When an adlayer of Cp on Si-terminated hexagonal MoSi2(10-11) (1.07 nm² cell) is calculated with RPBE//rev-vdW-DF2 (remark: not checked against measurements; the surface itself rearranges), the mean energy of formation per adsorbate from CH4(g) and H2(g) at 4.7 per nm² is 7.61 eV.
When the fourth transition state in the aqueous cleavage of the Si-N bond of Si(NH2)(OH)2-NH2 (a cluster model of silicon nitride) by acid hydrolysis with H3O⁺ (3 further explicit waters, etchant at 1 mol/L, associative path; at this point: Si-N breaks) is calculated with B3LYP-D4/C-PCM, the Si–N distance to the leaving group is 2.828 Å and the magnitude of the imaginary wavenumber is 124 cm-1.
When an O atom (bonded to 1 In and 2 Ga; 3.51 Å from the defect) at interstitial H (charge -1; as H on metal; nearest metals Zn at 1.7 Å, In at 2.1 Å, Zn at 2.9 Å, In at 2.9 Å and Ga at 3.3 Å) in amorphous InGaZnO4 of low density (4.75 g/cm³) is calculated with HSE06 on r2SCAN geometries (remark: such values missed their lab check; a learned potential made the glass; usually not the lowest form at this charge), the ¹⁷O C_Q is 5.83 MHz.
We ran HSE06 on r2SCAN geometries on a recoiling O atom in Al2O3 (corundum structure, bonded to 4 Al, 190-atom cell at 0 K, kicked along [-0.2 -0.8 1 -0.17], 61° from pointing at a bonded neighbour, on a line that passes 0.9 Å from the Al atom 3.1 Å ahead, one trajectory after a recoil of 24.8 eV) (remark: not checked against measurements) and found that its excess energy of the relaxed damaged cell over the undamaged cell is 11.18 eV.
When CHOH* on Mo(321) is calculated with r2SCAN+rVV10//rev-vdW-DF2 (remark: the same calculation in rev-vdW-DF2 missed its lab check), the formation energy (gas-phase references: CH4, H2O, H2) is 1.03 eV.
We ran harmonic transition-state theory on RPBE//rev-vdW-DF2 on SiFI3* → SiFI2* + I* on the Si-terminated TaSi2(10-12) surface and found that its log10 γ at 300 °C, γ = reaction probability per gas-surface collision is -10.4.
When the reaction HfCp(NMe2)3 → C11H22HfN3* + H* (by C-H scission; HfCp(NMe2)3 = (cyclopentadienyl)tris(dimethylamido)hafnium) at a full inhibitor layer of 1-hexyne (bound by BuCCH → C6H9* + ½ H2; 6.3 per nm²), less one molecule per cell, on clean Ru(0001) (1.57 nm² cell) is calculated with r2SCAN+rVV10 (remark: not checked against measurements; from a constrained structure, not a true saddle), the E_TS relative to the separated reactants is 4.30 eV, the activation barrier from the adsorbed state is 4.90 eV and the transition-state destabilization by the inhibitor (positive if raised), inhibited minus uninhibited surface at their respective best sites is 7.36 eV.
When sphalerite-type Al0.75Sc0.25N with 2.08% Mg occupancy of the cation sites and 2.08% O occupancy of the anion sites (stress-free, one quasi-random Al35Sc12MgN47O cell) is calculated with HSE06 on r2SCAN+rVV10 geometries (remark: this method missed its lab check), the theoretical energy gap (counting any defect levels) is 4.0 eV.
When the elementary step C2H2* + O* → CHC* + OH* on Rh(211) is calculated with rev-vdW-DF2 (remark: this method missed its lab check), the activation barrier with respect to the separately adsorbed reactants is 1.28 eV.
We ran r2SCAN+rVV10 on SiHMe3 adsorbed on bare InP(110) (coverage 0.68 per nm², intact) and found that its shortest H(adsorbate)-In(surface) bond length is 2.13 Å, its largest change in silicon-hydrogen bond length on adsorption is 0.043 Å and its largest change in silicon-carbon bond length on adsorption is -0.011 Å.
We ran GGA-PBEsol on the step along [010] on the Al-ended (100) surface of RuAl (Pm-3m) (unreconstructed, one layer high, from the vicinal (501) surface with terraces 14.9 Å wide, second lowest-energy edge termination in PBEsol at midway chemical potentials, whose least coordinated atom is Al with 8 neighbours, with 0.5 fewer Al atoms per period than the crystal and its terraces would have, for the Ru atom with 10 neighbours within 3.09 Å) and found that its z − z_bulk (z along the outward normal of the vicinal surface) is -0.04 Å, its mean signed deviation of bond lengths from their bulk values is -1.5 % and its centre of gravity of the occupied d states referenced to the Fermi energy is -1.96 eV.
We ran r2SCAN+rVV10 on a free-standing (001) film of 12 cation layers cut from polar orthorhombic (Pca21) Hf0.5Zr0.5O2 (polar axis c, Hf and Zr in alternate planes, with 1 × (F⁻ added on the positive face and O replaced by F on the negative face) per 26 Å² cell) (remark: not checked against measurements) and found that its interlayer spacing between cation layers 1 and 2 (numbered from the positively polarized surface) is 2.392 Å, its interlayer spacing between cation layers 2 and 3 (numbered from the positively polarized surface) is 2.511 Å, its interlayer spacing between cation layers 3 and 4 (numbered from the positively polarized surface) is 2.516 Å, its interlayer spacing between cation layers 4 and 5 (numbered from the positively polarized surface) is 2.526 Å, its interlayer spacing between cation layers 5 and 6 (numbered from the positively polarized surface) is 2.527 Å and its interlayer spacing between cation layers 6 and 7 (numbered from the positively polarized surface) is 2.528 Å.
When gaseous AlCl(NMe2) (name: chloro(dimethylamido)aluminium) is calculated with binary-encounter-Bethe (BEB) theory on Hartree-Fock orbitals with an ωB97M-V threshold (remark: not checked against measurements), the Maxwellian-averaged ionization rate coefficient at an electron temperature of 2 eV is 5.6e-16 m³/s, the Maxwellian-averaged ionization rate coefficient at an electron temperature of 3 eV is 3.7e-15 m³/s, the Maxwellian-averaged ionization rate coefficient at an electron temperature of 5 eV is 2.1e-14 m³/s and the Maxwellian-averaged ionization rate coefficient at an electron temperature of 10 eV is 1e-13 m³/s.
When the Mo2N(001) slab (β phase, Mo/N termination) with MoO2 adsorbed is calculated with optB88-vdW//rev-vdW-DF2 (remark: the same calculation in rev-vdW-DF2 missed its lab check), the adsorption energy, with more negative values meaning stronger binding is -6.26 eV and the E_form (ref. Mo(s), H2O(g), H2(g)) is -2.28 eV.
We ran HSE on the N–vacancy complex (N(O)–V(O)) in monoclinic HfO2 (charge 0, spin 1/2, on the O site with 4 Hf at a mean 2.20 Å and the O site with 3 Hf at a mean 2.08 Å, about C1 symmetry, nucleus: Hf with 5 O at 2.07 to 2.17 Å and 1 N at 2.12 Å, 4.1 Å from the atom with the most spin) and found that its Voronoi atomic spin population ρ is 0.171 electrons, its s-orbital spin population in the atom's PAW sphere is 0.002 electrons, its l = 1 component of the spin population in the atom's PAW sphere is 0.004 electrons and its integrated d spin density inside the atomic PAW sphere is 0.063 electrons.
When the reaction Si-O + H2O → Si-OH + H-O of one molecule with one Si-O bond in organosilicate glass (SiCOH) with CH3/Si = 1 (Si22C22O33H66 model) (at one 1.63 Å bond picked as typical, with the attacked Si bonded to 3 O and 1 C, and the leaving O to 2 Si at an angle of 148° to the bond) is calculated with transition-state theory on r2SCAN+rVV10 (remark: not checked against measurements; the glass is a bond-switching model; may be several orders of magnitude too high; rough, as the saddle's unstable mode wasn't resolved; no tunnelling or back reaction), the common logarithm of the rate constant in s⁻¹ at T = 25 °C, given a molecule neighboring the bond is -15.9 and the log10 of the number of reactions per bond per second at 25 °C when equilibrated with the gas at 1 bar is -19.3.